Simulation summary

1. reaction BCl(OH)(g) + e⁻ → B(OH)(g) + Cl⁻(g): CCSD(T)//ωB97X-D3(BJ) (remark: not checked against measurements) minimum energy thermochemically required for the reaction at 0 K -0.52 eV
2. N in an interstitial site at the commensurate MoSi2(110)/TiN(111) interface, MoSi2 in its tetragonal form and TiN with Ti termination, one solute per 0.71 nm² of interface, lattice-matched at 4:9 surface cells with a 0.1° twist, mismatch strain of 0.9% and 0.6% taken up by TiN: DFT-r2SCAN (remark: this method missed its lab check; an idealized interface, with no sites tried inside the TiN; the conductor would break within itself first) Rice-Wang embrittlement energy per solute atom, signed negative for embrittlers and positive for cohesion enhancers, solute ending up on the MoSi2 fracture surface -0.86 eV, areal change in work of separation caused by the solute (negative if embrittling), solute on the MoSi2 fracture surface -0.19 J m-2
3. gas-phase reaction AlH2(iPr-amd) → AlH2(CH3) + CH3CH(CH3)NC(CH3)NCHCH3, iPr-amd: N,N'-diisopropylacetamidinate: PBE0-D3(BJ) (remark: a bond opens before this saddle, over an unknown barrier) transition-state imaginary frequency, given as a positive number 441 cm-1, C–C distance at the transition state (breaking bond) 2.134 Å, Al–N distance in the transition state, breaking bond 3.137 Å, r(Al···C) of the newly forming bond in the transition structure 2.111 Å
4. gaseous SeI2⁺, doublet, cation of: selenium diiodide: ωB97X-D3(BJ) q_Hirshfeld(Se) 0.35 e, Hirshfeld (stockholder) charge of each I atom 0.32 e, Hirshfeld atomic spin population of selenium 0.55, unpaired spin population on each iodine from Hirshfeld analysis 0.22
5. O solute atom at the [001] symmetric tilt Σ5 (310) grain boundary in face-centred cubic Rh, Γ = 1/0.91 atoms/nm²: DFT-r2SCAN (remark: not checked against measurements) FS segregation energy with the solute in its most stable site on either fracture surface, interstitial site in bulk Rh as zero (negative = bound) -3.45 eV
6. gas-phase negative ion formation via e⁻ + YI2 → YI⁻ + I: ωB97M-V//ωB97X-D3(BJ) (remark: not checked against measurements; includes a large, rough spin-orbit shift) minimum energy thermochemically required for the reaction at 0 K 2.67 eV
7. single In atom on free-standing 1L 1H-MoS2 with one S vacancy in the upper face at ε = +4% (biaxial tension): RPBE on r²SCAN+rVV10 geometries (remark: the same calculation in r2SCAN+rVV10 missed its lab check) Eb at the lowest-energy site, relative to the free atom (positive = bound) 1.78 eV, transition-state energy for penetration relative to the free atom 2.77 eV
8. the aqueous cleavage of the Si-N bond of SiH2(NH2)-NHSiH3 (a cluster model of hydrogen-rich nitride or polysilazane) by water (helped by H3PO4), 3 further explicit waters, etchant at 1 mol/L, an alternative to the lowest path found, associative path: ωB97M-V/SMD//B3LYP-D4 (remark: this method missed its lab check; rough, as a constrained structure stands in for a saddle; ωB97M-V's Si-N barriers are far below those from measured etch rates) ΔG‡(25 °C, largest rise from reactants or any earlier minimum) 29.5 kJ mol⁻¹
9. ScBr2* dissociation to ScBr* + Br* on the Al3Sc(111) surface exposing both Al and Sc: rev-vdW-DF2 (remark: this method puts whole depositions too far uphill) ΔE_rxn (species adsorbed separately) 0.84 eV
10. bcc Mo Σ3(110) twist GB with B solute, interstitial segregant, 1.19 atoms/nm² of boundary: PBEsol + Landauer transport (remark: the same calculation in r2SCAN missed its lab check on pure metals' clean boundaries; may not be converged) ΔRA relative to the clean boundary 0.016 fΩ m², ASR (area-specific resistance) 0.757 fΩ m², mean reflection coefficient for electrons 47.5 %, Landauer conductance per unit cross-sectional area 0.6279 ×10¹⁵ S/m²
11. wurtzite GaN with B on 4.17% of the cation sites, (0001) film at 0% biaxial strain, one quasi-random Ga46B2N48 cell, lowest unconstrained path found for polarization reversal in 48 formula units: DFT-PBEsol (remark: not checked against measurements) activation barrier for ferroelectric switching 108.4 meV per formula unit
12. aqueous equilibrium [Sc(H2O)7]³⁺ + NH3 ⇌ [Sc(NH3)(H2O)7]³⁺: ωB97M-V/SMD//B3LYP-D4 with no outer waters (remark: this method missed its lab check; the method's mean absolute error on like measurements is 8.1 log units) log10 of the stability constant at 25 °C 1.8, standard reaction Gibbs energy at 25 °C -10.5 kJ mol⁻¹
13. low-density amorphous InGaZnO4 (4.75 g/cm³), O atom (bonded to 2 In and 1 Ga; 3.32 Å from the defect) at interstitial H (charge -1; as H on metal; nearest metals Zn at 1.7 Å, In at 1.9 Å, In at 3.4 Å, Zn at 3.5 Å and Ga at 3.5 Å): HSE06 on r²SCAN geometries (remark: such values missed their lab check; a learned potential made the glass; usually not the lowest form at this charge; includes a lasting rearrangement of the glass) ¹⁷O NMR quadrupolar coupling parameter C_Q -5.37 MHz
14. the gas-phase dissociation CoF → Co + F: B2GP-PLYP-D3(BJ)//ωB97X-D3(BJ) (remark: not checked against measurements; a ground state's spin is unsure) BDE at 0 K 4.27 eV
15. a-Ta2O5 slab with 4.7 surface OH per nm², reaction [C4H9S]* + MoCl5 → Cl* + [C4H9S]MoCl4 at a full inhibitor layer of butanethiol (bound by BuSH + OH* → C4H9S* + H2O; 3.1 per nm²), 1.27 nm² surface unit cell, gas-phase pressure of 10 Pa: transition-state theory on r²SCAN+rVV10 (remark: not checked against measurements; a higher saddle may lie on the way; from a constrained structure, not a true saddle; one patch of a glass that a learned potential made; the products lie above the transition state; the slab has a lower form; with estimated vibrations) activation energy for reaction out of the adsorbed state from the Arrhenius equation at 400 °C 0.26 eV, log10 of the frequency factor for reaction of the adsorbed molecule in s⁻¹ at 400 °C 13.2, log10 of the forward rate constant from the adsorbed state (s⁻¹) at 400 °C 11.3
16. COS/TiN(100), clean surface, associative (non-dissociative) adsorption at 0.86 nm⁻²: vdW-DF2 length of the shortest adsorbate-to-surface O-Ti bond 2.14 Å